{"formula": "tetragonal CaCrFeP₂", "sg": "I4̄m2", "xc": "r2SCAN", "magnitude of CQ(Cr) [MHz]": 10.6, "highest NQR transition frequency for Cr [MHz]": 5.29, "EFG tensor eigenvalue Vzz for Fe [×10²¹ V/m²]": 4.75, "Fe quadrupolar asymmetry parameter ηQ": 0.00, "EFG tensor eigenvalue Vzz for P [×10²¹ V/m²]": 4.45, "P quadrupolar asymmetry parameter ηQ": 0.55}
{"formula": "hexagonal Zr₂Ti₃Ir", "sg": "P6₃/mmc", "xc": "r2SCAN", "magnitude of CQ(Ti) [MHz]": 8.84, "highest NQR transition frequency for Ti [MHz]": 1.88}
{"formula": "monoclinic Ba₆Sb₂NSe", "sg": "P2₁/c", "xc": "r²SCAN+rVV10", "magnitude of CQ(N) [MHz]": 0.630, "highest NQR transition frequency for N [MHz]": 0.565, "EFG tensor eigenvalue Vzz for Se [×10²¹ V/m²]": -3.82, "Se quadrupolar asymmetry parameter ηQ": 0.92}
{"formula": "tetragonal Sr₂MgPd₃Sb₄", "sg": "P4̄m2", "xc": "r2SCAN", "magnitude of CQ(Mg) [MHz]": 1.28, "highest NQR transition frequency for Mg [MHz]": 0.384}
{"formula": "tetragonal Zr₄TiCo", "sg": "P4/mcc", "xc": "r2SCAN", "magnitude of CQ(Ti) [MHz]": 26.2, "highest NQR transition frequency for Ti [MHz]": 5.62, "EFG tensor eigenvalue Vzz for Co [×10²¹ V/m²]": 1.32, "Co quadrupolar asymmetry parameter ηQ": 0.00, "magnitude of CQ(Co) [MHz]": 13.4, "highest NQR transition frequency for Co [MHz]": 2.87}
{"formula": "tetragonal Y₂Rh₄Cu₂B", "sg": "I4/mmm", "xc": "r2SCAN", "magnitude of CQ(Cu) [MHz]": 5.86, "highest NQR transition frequency for Cu [MHz]": 2.93, "EFG tensor eigenvalue Vzz for B [×10²¹ V/m²]": 1.07, "B quadrupolar asymmetry parameter ηQ": 0.00, "magnitude of CQ(B) [MHz]": 1.05, "highest NQR transition frequency for B [MHz]": 0.524}
{"formula": "Sr5Zn2Al", "sg": "I4/mcm", "xc": "r2SCAN", "magnitude of CQ(Al) [MHz]": 2.42, "highest NQR transition frequency for Al [MHz]": 0.726}
{"formula": "monoclinic CuTiF₆", "sg": "C2/c", "xc": "r²SCAN+U", "magnitude of CQ(Ti) [MHz]": 22.6, "highest NQR transition frequency for Ti [MHz]": 4.79}
{"formula": "Am2GeMoO8", "sg": "I-4", "xc": "r2SCAN", "magnitude of CQ(Mo) [MHz]": 5.25, "highest NQR transition frequency for Mo [MHz]": 1.57}
{"formula": "HfTiAu", "sg": "P4/nmm", "xc": "r2SCAN", "magnitude of CQ(Ti) [MHz]": 19.9, "highest NQR transition frequency for Ti [MHz]": 4.27}
{"formula": "orthorhombic MnPdCu₂", "sg": "Pmmn", "xc": "r2SCAN", "magnitude of CQ(Pd) [MHz]": 58.8, "highest NQR transition frequency for Pd [MHz]": 17.0, "EFG tensor eigenvalue Vzz for Cu [×10²¹ V/m²]": 0.94, "Cu quadrupolar asymmetry parameter ηQ": 0.56, "magnitude of CQ(Cu) [MHz]": 4.98, "highest NQR transition frequency for Cu [MHz]": 2.62}
{"formula": "KGdSe4", "sg": "P4/nbm", "xc": "r²SCAN+rVV10", "magnitude of CQ(Gd) [MHz]": 87.4, "highest NQR transition frequency for Gd [MHz]": 43.7, "EFG tensor eigenvalue Vzz for Se [×10²¹ V/m²]": 54.6, "Se quadrupolar asymmetry parameter ηQ": 0.10}